| compound | case | theory | remark | result |
|---|---|---|---|---|
| non-crystalline In–Ga–Zn oxide with [In]:[Ga]:[Zn] = 2:1:3 | Zn atom (bonded to 4 O at 1.94 to 2.02 Å), defect-free, melt-quenched sample 3 | r2SCAN | such values missed their lab check; a learned potential made the glass | quadrupole coupling C_Q of ⁶⁷Zn 21.0 MHz; field-gradient asymmetry η 0.54 |
| amorphous ternary oxide containing gallium and zinc in a mole ratio of 1 to 1 | Zn atom (bonded to 3 O and 1 H; to 4 O without the defect; 1.82 Å from the defect) at an O vacancy holding two H (charge 0; as two H on metals; the missing O was bonded to 1 Ga and 2 Zn; nearest metals Ga at 1.8 Å, Zn at 2.0 Å, Zn at 2.1 Å, Zn at 2.8 Å and Zn at 3.7 Å) | HSE06 on r²SCAN geometries | such values missed their lab check; a learned potential made the glass | quadrupole coupling C_Q of ⁶⁷Zn -24.0 MHz |